{"formula": "amorphous Al2O3 with 7.2 OH per nm²", "case": "reaction O-H* + WCl5 → O-WCl4* + HCl, 1.11 nm² cell, gas at 10 Pa", "xc": "transition-state theory on r2SCAN+rVV10", "remark": "this method missed its lab check on sticking probabilities; a lower path may exist; includes a surface proton's move; one patch of a glass that a learned potential made; the adsorbed molecule has a nearly broken bond; the slab has a lower form; with estimated vibrations", "log10(r_net / s⁻¹) per site at 150 °C, competing reactions neglected": 3.2, "log10(r_net / s⁻¹) per site at 250 °C, competing reactions neglected": 4.1, "log10(r_net / s⁻¹) per site at 350 °C, competing reactions neglected": 4.0, "log10(r_net / s⁻¹) per site at 450 °C, competing reactions neglected": 4.0}
{"formula": "3C-SiC", "sg": "F-43m", "case": "interstitial Cu, charge +1", "xc": "PBEsol", "direction-independent on-site spring constant k of copper [eV/Å²]": 14.9}
{"formula": "the gas-phase reaction ReCp(CO)2(PEt3) → ReCp(CO)2 + PEt3", "xc": "a collision-limit estimate on PBE0-D3(BJ)", "remark": "not checked against measurements", "log10 of the upper limit to the high-pressure-limit rate constant (s⁻¹) at 200 °C": -14.0, "log10 of the upper limit to the high-pressure-limit rate constant (s⁻¹) at 300 °C": -8.0, "log10 of the upper limit to the high-pressure-limit rate constant (s⁻¹) at 400 °C": -3.8}
{"formula": "the gas-phase reaction BiH2(SH) → BiH + H2S", "xc": "ωB97M(2)//PBE0-D3(BJ)", "remark": "not checked against measurements; spin-orbit coupling is treated only roughly", "enthalpy change of the reaction at 298 K [kJ mol⁻¹]": 49.0}
{"formula": "beta-Ga2O3", "sg": "#12", "case": "substitutional Ta on the Ga site (TaGa), octahedral Ga site, charge +2, no free-carrier scattering, 1e20 defects/cm³", "xc": "r2SCAN + T-matrix and Boltzmann transport", "remark": "this method missed its lab check on dopants that give free carriers; the defect's scattering is probably a little low", "average phonon-defect scattering rate at 1.5 THz [ns⁻¹]": 6.8, "average phonon-defect scattering rate at 2 THz [ns⁻¹]": 65, "average phonon-defect scattering rate at 3 THz [ns⁻¹]": 160, "average phonon-defect scattering rate at 4 THz [ns⁻¹]": 96, "average phonon-defect scattering rate at 6 THz [ns⁻¹]": 85}
{"formula": "a-In–Ga–Zn–O with cation ratio In:Ga:Zn = 2:1:2", "case": "Zn atom (bonded to 4 O at 1.85 to 2.04 Å), defect-free, quenched sample 4", "xc": "r²SCAN", "remark": "such values missed their lab check; a learned potential made the glass", "⁶⁷Zn quadrupolar coupling constant C_Q [MHz]": -24.6, "asymmetry η_Q of the quadrupole coupling tensor": 0.37}
{"formula": "O in place of one Ti atom 1.0 Å below the Si-terminated C49-TiSi2(021) surface", "case": "axes a < c < b, O relaxes off the site", "xc": "r2SCAN+rVV10 on rescaled rev-vdW-DF2 geometries", "remark": "the same calculation in rev-vdW-DF2 missed its lab check on pure metals; the real surface would probably be partly covered by its own adatoms", "formation energy of substitutional O on the Ti site relative to H2O(g) − H2(g) and Ti(s) [eV]": 2.05, "energy change on moving the impurity to this site from an equivalent site 4.5 Å below the surface [eV]": -1.55}
{"formula": "step in which adsorbed CHCHCHCHC and adsorbed O react to give adsorbed CCHCHCHC and adsorbed OH on Ir(111)", "xc": "rev-vdW-DF2", "remark": "this method missed its lab check; a much lower path may exist", "activation barrier with respect to the separately adsorbed reactants [eV]": 1.48}